DFT results

When As substituting for Si in FeSi-type RuSi (P213) (1 in 16) is calculated with PBE, the substitution energy E_sub is 1.41 eV. When indium incorporated on the silicon sublattice (InSi) (site 6 of 13) in Ge₃Si₁₃ (#8) (1-in-26 replacement) is calculated with PBE, the substitution energy E_sub is 1.32 eV.